Q: What does PBEsol ΔSCF on r2SCAN+rVV10 geometries give for a Si atom (in CH3Cl2Si; bonded to C and 2 Cl, and to O of the surface) of reacted SiMeCl3 (split into CH3Cl2Si (on Hf and O) and Cl (on Hf)) on hydroxylated monoclinic HfO2(-111), with 2.3 terminal OH and 2.3 bridging OH per nm² (coverage 0.76 per nm²) (remark: its lab check passed, but had no case like this; other products may be lower)?
A: The binding energy Eb of the silicon 2p3/2 level with respect to the vacuum level of the surface without adsorbates (calibrated to one measured line) is 107.37 eV.

Q: What does PBEsol ΔSCF on r2SCAN+rVV10 geometries give for a Si atom (in a molecule with no bond to the surface; bonded to 4 O) of intact adsorbed Si(OEt)4 on surface-hydroxylated (0001) α-Al2O3 (areal density of bridging OH = 15.3 nm⁻²) (areal coverage of 0.73 per square nanometer) (remark: its lab check passed, but had no case like this)?
A: The binding energy Eb of the silicon 2p3/2 level with respect to the vacuum level of the surface without adsorbates (calibrated to one measured line) is 106.87 eV.

Q: What does r2SCAN ΔSCF on r2SCAN+rVV10 geometries give for a Si atom (in a molecule with no bond to the surface; bonded to 2 H and 2 N) of intact adsorbed SiH2(NMe2)2 on silanol-terminated SiO2 (α-cristobalite, (101) face) with 4.9 single ≡Si–OH sites per nm² (areal coverage of 0.61 per square nanometer) (remark: its lab check passed, but had no case like this)?
A: The binding energy Eb of the silicon 2p3/2 level with respect to the vacuum level of the surface without adsorbates (calibrated to one measured line) is 106.83 eV, the Si 2p3/2 CLS relative to the substrate component is -1.81 eV, the Si 2p3/2 BE shift from the substrate line (initial-state part only) is -1.37 eV and the final-state term of ΔEB(Si 2p3/2) relative to the substrate peak is -0.44 eV.

Q: What does r2SCAN ΔSCF on r2SCAN+rVV10 geometries give for a surface Si atom (bonded to H, 4 Ni and Si; 0.2 Å above the adsorbate-free surface's top heavy atom) beside reacted BuSH (split into C4H9S (on Si) and H (on Si)) on clean NiSi(010) (Pnma setting, b the shortest axis) (areal coverage of 0.89 per square nanometer) (remark: its lab check passed, but had no case like this; the thin slab distorts; the surface is metastable, as it has a lower form; other products may be lower)?
A: The Si 2p3/2 core-level binding energy relative to EF (calibrated against one experimental peak) is 99.14 eV, the Si 2p3/2 CLS relative to the substrate component is -0.42 eV, the Si 2p3/2 BE shift from the substrate line (initial-state part only) is -0.53 eV and the final-state term of ΔEB(Si 2p3/2) relative to the substrate peak is 0.11 eV.

Task: estimate the HSE06 ΔSCF on r2SCAN+rVV10 geometries result for a surface Si atom (bonded to O, Si and Ge, and to C of the adsorbate; 1.5 Å below the adsorbate-free surface's top heavy atom) beside reacted CO (inserted into a surface Ge-Si bond) on Si0.5Ge0.5(100), with OH on each dimer's Si and H on its Ge, on alternate sides of the row (coverage 0.82 per nm²) (remark: one random arrangement of the alloy; other products may be lower).
Answer: binding energy Eb of the silicon 2p3/2 level with respect to the vacuum level of the surface without adsorbates (calibrated to one measured line) 104.58 eV and Si 2p3/2 CLS relative to the substrate component 0.85 eV

Task: estimate the HSE06 ΔSCF on r2SCAN+rVV10 geometries result for a Si atom (bonded to 4 Cl, and to 2 N of the surface) of intact adsorbed SiCl4 on β-Si3N4(10-10) surface with 4.5 NH2 and 4.5 NH groups per nm² (areal coverage of 0.76 per square nanometer) (remark: its lab check passed, but had no case like this).
Answer: binding energy Eb of the silicon 2p3/2 level with respect to the vacuum level of the surface without adsorbates (calibrated to one measured line) 106.99 eV and Si 2p3/2 CLS relative to the substrate component 1.40 eV

Q: What does HSE06 ΔSCF on r2SCAN+rVV10 geometries give for a surface Si atom (bonded to 3 Si, and to F of the adsorbate; 5.4 Å below the adsorbate-free surface's top heavy atom) beside reacted F2 (split into 2 × F (on Si)) on Cl-capped Si(111) with Cl bonded 1:1 to the top-layer Si atoms (areal coverage of 0.87 per square nanometer) (remark: other products may be lower)?
A: The binding energy Eb of the silicon 2p3/2 level with respect to the vacuum level of the surface without adsorbates (calibrated to one measured line) is 106.39 eV and the Si 2p3/2 CLS relative to the substrate component is 1.16 eV.

Task: estimate the r2SCAN ΔSCF on r2SCAN+rVV10 geometries result for a surface Si atom (bonded to H, Si and 4 Ti; level with the adsorbate-free surface's top heavy atom) beside reacted H2Se (split into HSe (on Si and Ti) and H (on Si and Ti)) on bare TiSi2 (001) substrate (C54 phase) (areal coverage of 0.64 per square nanometer) (remark: its lab check passed, but had no case like this; the thin slab distorts; the surface is metastable, as it has a lower form; other products may be lower).
Answer: Si 2p3/2 core-level binding energy relative to EF (calibrated against one experimental peak) 99.50 eV, Si 2p3/2 CLS relative to the substrate component 0.53 eV, Si 2p3/2 BE shift from the substrate line (initial-state part only) 0.63 eV and final-state term of ΔEB(Si 2p3/2) relative to the substrate peak -0.10 eV

Task: estimate the RPBE ΔSCF on r2SCAN+rVV10 geometries result for a surface Si atom (bonded to Co, and to O and 2 Cl of the adsorbate; 1.2 Å above the adsorbate-free surface's top heavy atom) beside reacted WOCl4 (split into Cl2OW (on Co and Si), Cl (on Si) and Cl (on Co and Si)) on clean CoSi2(111) surface with Si–Co–Si trilayer termination (areal coverage of 0.91 per square nanometer) (remark: its lab check passed, but had no case like this; other products may be lower).
Answer: Si 2p3/2 core-level binding energy relative to EF (calibrated against one experimental peak) 100.97 eV and Si 2p3/2 CLS relative to the substrate component 1.48 eV